Calculated properties

Compound & Symmetry & System & Method & Remark & Result \\
\hline
Si$_{3}$N$_{4}$/Al$_{0.25}$Ga$_{0.75}$N (polar faces) & - & Si atom (bonded to 3 N at 1.74 to 1.82 Å and 1 Si at 2.44 Å; 1.8 Å from the defect's centre; 4.6 Å into the amorphous Si3N4 from the interface at the metal face (0001) of Al0.25Ga0.75N) at an N vacancy (charge +1; 5.3 Å into the amorphous Si3N4 from the interface at the N face (000-1) of Al0.25Ga0.75N) in a stack & PBEsol ΔSCF on HSE06 geometries & atoms' shifts narrowly missed their lab check; one small model of the interface; includes a wider rearrangement of the stack; the frozen core made Si's shifts 12% too large in test molecules & Si 2p BE shift vs. the same atom without the defect -0.87 eV; initial-state part of the defect-induced Si 2p BE shift (same atom, with vs. without the defect) -0.48 eV; contribution of final-state screening to the silicon 2p XPS shift compared with the same atom without the defect -0.39 eV \\
non-crystalline SiO$_{2}$ bearing 4.1 fluorine atoms per nm² & - & etch step (*O)SiF3 + HF(g) + H2O(g) → *OH + H2O(g) + SiF4(g) (HF breaking the last Si-O back bond, with H2O as the proton's relay; once the site has reacted with 2 HF), reaction site: Si, initial bonds to F: 1.56, 1.57 and 1.57 Å, to O: 1.60 Å, bond broken: 1.60 Å, cell area: 1.45 nm² & r²SCAN+rVV10 & one edge is a state of the slab's back; one patch of a glass that a learned potential made; one site of one small amorphous model; the surface is metastable, as it has a lower form & vacuum-referenced highest occupied eigenvalue of the slab prior to the step -8.70 eV; LUMO level of the slab before the etch step (E$_{vac}$ = 0) -2.14 eV; vacuum-referenced energy of the slab's highest occupied state after reaction and desorption of any volatile product -8.74 eV; E$_{LUMO}$ − E$_{vac}$ of the slab (after the step, any gaseous product desorbed) -2.34 eV \\
Si vacancy near the interface of a Hf$_{0.5}$Zr$_{0.5}$O$_{2}$/SiO$_{2}$ stack on Si(001) & - & Si side of interface 1 (upper Si(001) face adjoining SiO$_{2}$), depth 7.2 Å, site with 4 Si neighbors & hybrid DFT (HSE06) & one site in one model; the defect moves or rebonds away from this site; this method missed its lab check; includes rebonding & vertical charge transition level above the Si VBM (charge -1 → -2) 0.97 eV; Franck-Condon relaxation energy in charge state -2 after the vertical transition from -1 0.03 eV; vertical charge transition level above the Si VBM (charge -2 → -1) 0.68 eV; Franck-Condon relaxation energy in charge state -1 after the vertical transition from -2 0.27 eV; 1D configuration coordinate offset ΔQ, charge states -1/-2 3.9 amu^½ Å \\
clean Mo(110) & - & band of the C-H stretch of CH3 bonded to Mo and Si (the 2nd highest in wavenumber of 3 such; one mode per cell) at the reacting site before the step F* + SiMe3* → SiMe3F (earlier: SiMe3F dissociates at its bond to F), cell covering 1.1 square nanometres & r²SCAN+rVV10 & - & mean length of the bonds involved in the stretch 1.124 Å; longitudinal Cartesian force constant between the bonded atoms 21.9 eV/Å² \\
amorphous InGaZnO$_{4}$ & - & In atom (bonded to 5 O and 1 H; to 5 O without the defect; 2.24 Å from the defect) at an O vacancy with one H 4.1 Å away (charge -1; as H on metal; the missing O was bonded to 2 Ga and 1 Zn; the metals nearest to the vacant site are In at 2.0 Å, In at 2.1 Å, In at 2.4 Å, Ga at 2.8 Å and Ga at 3.5 Å) & LAK on r²SCAN geometries & such values missed their lab check, which had only other elements; a learned potential made the glass; it may ionize in a larger cell; metals trap two of the electrons, and in HSE06 such forms are almost never as stable as charge +1 & ¹¹⁵In nuclear quadrupole coupling constant (C_Q) -166 MHz \\
aqueous [Sb(C2H4NO2)(OH)5]⁻ & - & octahedral, singlet, ligand bound by 1 amine N; ligand, in any protonation state: glycinate & ωB97M-V/SMD//B3LYP-D4 with no outer waters & - & Wiberg bond index (WBI) for Sb–N(amine) 0.40; lowest Wiberg index between antimony and a hydroxo ligand 0.57; highest WBI among the Sb–OH bonds 0.62 \\
beta-Si3N4 & P63/m & Hg on Si's site, charge +1, spin 3/2, about C1 symmetry, nucleus: Si with 4 N at 1.71 to 1.74 Å, 1.74 Å from the atom with the most spin, the lower in isotropic coupling's size of 2 such & DD-PBE0 on HSE06 geometries & the ground state is unsure & Voronoi atomic spin population ρ 0.005 electrons \\
Ge–O bond cleavage by H$_{3}$PO$_{4}$ in the germanium silicate cluster model GeF$_{3}$-OSi(OH)$_{3}$ in aqueous solution & - & explicit solvation by 3 further H2O, 1 mol dm⁻³ etchant, by an associative mechanism & ωB97M-V/C-PCM//B3LYP-D4 & this method missed its lab check & complexation free energy at 25 °C (reactant complex minus separated reactants) 14.6 kJ mol⁻¹; G(first intermediate, adduct) − G(separated reactants) at 25 °C 14.1 kJ mol⁻¹; Gibbs free energy of the second transition state (H transfer) relative to the separated reactants at 25 °C 20.6 kJ mol⁻¹; ΔG(IM2) relative to isolated reactants (adduct, T = 25 °C) -40.9 kJ mol⁻¹; ΔG(TS3, Ge–O formation) vs. separated reactants at 25 °C -20.4 kJ mol⁻¹; Gibbs energy of the third reaction intermediate (adduct) minus the summed Gibbs energies of the individual reactants at 25 °C -60.2 kJ mol⁻¹ \\
Si$_{44}$O$_{66}$ model of amorphous SiOₓ with x = 1.5 & - & one triplet O2 molecule, at one cell's bottleneck, in a ring of 7 Si and 5 O atoms, centred 2.14 Å from the nearest atom of the undisturbed glass, closest contact O to O 2.55 Å, at the transition state & r²SCAN+rVV10 & the glass is a bond-switching model; the search can miss sites where the gas takes an electron or reacts & net molecular charge (Bader) -0.05 e; spin moment on the molecule normalized to the free-molecule value 0.98; molecular bond length 1.227 Å; maximum atomic displacement of the glass 0.38 Å; glass-network distortion energy ΔE$_{dist}$ 0.27 eV \\
an NbOI2-type monolayer of NbOBr2 & - & at +2% strain along the halogen-bridged axis with the other axis held, relaxed from a polar start & r²SCAN+rVV10 & this method missed its lab check & metal-site polar displacement along the M–O chains 0.111 Å \\
amorphous phase of In-Ga-Zn-O with 1:4:1 cation stoichiometry & - & H atom (neighbours Ga at 1.57 Å (which has 4 O); nearest O at 2.48 and 2.48 Å) at an O vacancy with one H 2.3 Å away (charge 0; as H on metal; the missing O was bonded to 1 In and 2 Ga; the metals nearest to the vacant site are Ga at 1.7 Å, Ga at 2.0 Å, In at 2.2 Å, Zn at 3.1 Å and Ga at 3.2 Å) & DFT (r2SCAN) & a learned potential made the glass; this form is never the stable one in HSE06 & spin-up minus spin-down s-electron count in the atomic PAW sphere 0.033 electrons \\
V at the Mo/β-Si$_{3}$N$_{4}$ coincidence phase boundary, (110) plane of Mo against (0001) plane of β-Si$_{3}$N$_{4}$ & - & solute coverage 1 atom per 1.05 nm², 15:2 coincidence cell, 19.5° rotation, Si$_{3}$N$_{4}$ strained 3.6% and 1.5% & DFT (r2SCAN) & not checked against measurements; an idealized interface, with no sites tried inside the Si3N4 & energy change on moving the solute from a substitutional site in bulk Mo to the most stable segregation site -0.27 eV \\
bare Co(0001) & - & C atom (bonded to 3 H and C; one of 3 alike) of intact adsorbed tBuCOOH, coverage 1.19 per nm² & RPBE ΔSCF on r²SCAN+rVV10 geometries & not checked against measurements; the hole is probably overscreened in this small cell; a charge-transfer final state, so the main line may lie higher & core-level C 1s binding-energy shift (relative to C bonded to 3 H and C in gaseous tBuCOOH, a mean over 3 such atoms, after adding the adsorbate-free surface's work function) 0.11 eV \\
the aqueous cleavage of the Ti-O bond of Ti(OH)2F-OTi(OH)3 (a cluster model of TiO2) by water & - & 3 further explicit waters, in pure water, hydrolysis & r²SCAN-D4/SMD//B3LYP-D4 & this method missed its lab check; the change with temperature is unreliable; the metal has fewer neighbors than in many solids, so may react far more easily than its film; the metal may hold too few waters; ωB97M-V's barriers on metals are below measured ones; forms with a further bridge, which can be much lower, were left out & log10(k$_{Eyring}$/s⁻¹) per bond at 80 °C in pure water 5.9; log10(k$_{Eyring}$/s⁻¹) per bond at 160 °C in pure water 6.9 \\
aqueous-phase [Pt(C$_{2}$H$_{8}$N$_{2}$)(OH)(H$_{2}$O)]+ & - & square planar, singlet, ligand bound by 2 amine N; ligand, in any protonation state: ethylenediamine & ωB97M-V/SMD//B3LYP-D4 with no outer waters & - & lowest Pt–N_amine Wiberg bond index 0.41; highest Wiberg index of the Pt–N(amine) bonds to the ligand 0.51; platinum–hydroxo Wiberg bond order (WBO) 0.46; Pt–OH2 Wiberg bond index 0.28 \\
gaseous InFI & - & name: fluoroiodoindium & binary-encounter-Bethe (BEB) theory on G0W0 levels//ωB97X-D3(BJ) & this method missed its lab check & total electron-impact ionization cross section at the peak 10.6 Å² \\